Simulation summary

| Formula | Symmetry | Case | Method | Remark | Result |
|---|---|---|---|---|---|
| HfN | Fm-3m | free-standing [110] nanowire (d = 0.43 nm), 4 atoms/cell, cell formula Hf2N2 | RPBE on rescaled r2SCAN geometries | - | N(E_F) (with broadening, E_F within the gap) 0.0022 states/(eV atom) |
| Ti30W45N25 as a non-crystalline solid | - | formed by rapid cooling of the melt | PBEsol | its elements have begun to separate, so it may depend on the cell's size; a learned potential made the glass | DOS(E_F) 0.60 states/(eV atom) |
| Ti60Si15C25 as a non-crystalline solid | - | formed by rapid cooling of the melt | PBEsol | some light atoms bonded to each other; a learned potential made the glass | DOS(E_F) 0.71 states/(eV atom) |
| Ti48Si12N40 as a non-crystalline solid | - | formed by rapid cooling of the melt | PBEsol | a learned potential made the glass | DOS(E_F) 0.45 states/(eV atom) |
| PdSi | Pnma | free-standing [001] nanowire (d = 0.43 nm), 6 atoms/cell, cell formula Pd3Si3 | PBEsol on rescaled r2SCAN geometries | partly reconstructed from the ideal cut | N(E_F) (with broadening, E_F within the gap) 0.000 states/(eV atom) |
| TiAl | P4/mmm | randomly placed Cl atoms on Al sites, 5.9 per 100 lattice sites, or 12% of the Al sites | PBEsol | many defects may have changed form on relaxing | Fermi-level DOS per atom 0.88 states/(eV atom) |
| Ru | P63/mmc | randomly placed Co atoms on Ru sites, 12.0 per 100 lattice sites, begun with parallel moments | PBEsol | - | Fermi-level DOS per atom 0.94 states/(eV atom) |
| Cu | Fm-3m | Zn randomly substituted for Cu, defect-to-lattice-site ratio 12.0:100 | r2SCAN on PBEsol geometries | - | Fermi-level DOS per atom 0.27 states/(eV atom) |
| TaSi2 | P6222 | free-standing [10-10] nanowire (d = 0.97 nm), 42 atoms/cell, cell formula Ta14Si28 | RPBE on rescaled r2SCAN geometries | partly reconstructed from the ideal cut | Fermi-level DOS per atom 0.505 states/(eV atom) |
| HfSi2 | Cmcm | free-standing [100] nanowire (d = 1.48 nm), 39 atoms/cell, cell formula Hf13Si26 | PBEsol on rescaled r2SCAN geometries | partly reconstructed from the ideal cut | Fermi-level DOS per atom 0.410 states/(eV atom) |
| CoSi | P213 | free-standing [111] nanowire (d = 1.32 nm), 98 atoms/cell, cell formula Co49Si49 | r2SCAN | magnetic here, unlike the bulk, perhaps spuriously | Fermi-level DOS per atom 0.193 states/(eV atom) |
| TaC | Fm-3m | freestanding 1.12-nm-thick (100)-oriented thin film, thickness of 5 atomic planes | r2SCAN | - | Fermi-level DOS per atom 0.302 states/(eV atom) |